Computed values

- ordered Mg0.75Zn0.25O in Pm-3m, no. 221: SevenNet-0 (machine-learned potential) energy relative to the composition-weighted average of MgO and ZnO in their Fm-3m forms -7.189 meV atom⁻¹